Simulation summary

- α-cristobalite SiO₂(101) with 4.9 × 10¹⁴ F atoms per cm², ligand transfer F* + B(CH3)3 → CH3* + BF(CH3)2, which hands CH3 to a top Si atom (originally bonded to 3 O and 1 F), periodic surface cell, 1.63 nm² in area: RPBE//r2SCAN+rVV10 (remark: not checked against measurements) adsorption energy of the unreacted molecule (negative = exothermic) 0.24 eV, reaction energy at infinite separation of both reactants and products -0.22 eV, E(adsorbed products) − E(separated reactants) -0.07 eV, energy of the desorbed gaseous product relative to its adsorbed state -0.15 eV
- Ge(111) with one H bonded to every outermost Ge atom, etch step (*Ge)GeCl3 + H(g) → *Ge• + GeHCl3(g) (H• breaking the last Ge-Ge back bond), periodic surface cell, 1.25 nm² in area: r2SCAN+rVV10 (remark: not checked against measurements) adsorption energy of the unreacted molecule (negative = exothermic) -0.05 eV, reaction energy from the separated reactants to the separated products, at the best site found -0.65 eV
- β-Si3N4(0001) with 6.0 NH2 and 6.0 NH per nm², reaction Ga-N-H* + TiCl4 → Ga-N-TiCl3* + HCl (next cycle's ligand exchange; following N-H* + GaMe3 → N-GaMe2* + CH4 and then N-GaMe2* + NH3 → N-GaMe(NH2)* + CH4 and then N-GaMe(NH2)* + NH3 → N-Ga(NH2)2* + CH4; the grafted Ga is bonded to one N and one NH2 of the surface), 1.50 nm² cell: HSE06-D3(BJ)//r2SCAN+rVV10 (remark: not checked against measurements) energy of adsorption of the unreacted species (exothermic taken as negative) -2.19 eV, energy of reaction ΔE_r (reactants and products both separated) -0.32 eV, reaction energy from separated reactants to separated products at the most favorable site found -0.95 eV, energy change on going from infinitely separated reactants to surface-bound products, before any desorb -1.44 eV, energy change on desorption of the product molecule (adsorbed → gas) 1.12 eV
- Cu(100) clean surface, reaction N2H4 → NHNH2* + H* (dissociative adsorption), slab model with a 1.01 nm² lateral cell: RPBE//r2SCAN+rVV10 (remark: not checked against measurements) precursor-state adsorption energy before reaction (negative = bound) -0.20 eV, energy of the product relative to the separated reactants 0.06 eV
- fluorinated bixbyite Y2O3(111), with 3.1 F per nm², ligand transfer F* + Al(CH3)3 → CH3* + AlF(CH3)2, which hands CH3 to a top Y atom (originally bonded to 3 O and 3 F), 1.94 nm² cell: HSE06-D3(BJ)//r2SCAN+rVV10 (remark: not checked against measurements; the reagent may bind far more strongly at the surface's O) adsorption energy of the unreacted molecule (negative = exothermic) -1.93 eV
- Al-adatom (2 × 2) structure of the clean AlN(0001) surface, reaction Al(CH3)3(g) → Al(CH3)2* + CH3* (dissociative adsorption; Al(CH3)2 goes to the Al rest atom and CH3 to the Al adatom) at an adatom and the nearest rest atom (bare Al and bare Al), simulation box cross-sectional area: 1.00 nm2: r2SCAN+rVV10 (remark: not checked against measurements) energy of adsorption of the unreacted species (exothermic taken as negative) -2.11 eV
- InN(0001̄):H, reaction AlCl3(g) + H* → AlCl2* + HCl(g) (exchange with a surface group; the molecule's Cl atom bonds to the surface group's H atom, and the rest of the molecule stays on the surface) at a surface N atom, 0.75 ML H coverage, 1.30 nm² surface cell: rev-vdW-DF2//r2SCAN+rVV10 (remark: not checked against measurements) precursor-state adsorption energy before reaction (negative = bound) -3.42 eV, E_rxn (separated products vs. separated reactants) -0.46 eV, reaction energy excluding product desorption (separated reactants to adsorbed products) -0.82 eV, energy needed to release the adsorbed product into the gas phase 0.36 eV
- hydroxylated rutile SnO₂(110) with 4.7 terminal and 4.7 bridging OH groups per nm², reaction O-H* + Ti(NMe2)4 → O-Ti(NMe2)3* + HNMe2 (first ligand exchange), slab model with a 1.29 nm² lateral cell: rev-vdW-DF2//r2SCAN+rVV10 (remark: not checked against measurements; charge probably enters the slab's conduction band, so it's sensitive to the k-mesh and method; sensitive to the slab's thickness) precursor-state adsorption energy before reaction (negative = bound) -0.82 eV, reaction energy at the most stable site found, from separated reactants to separated products -1.22 eV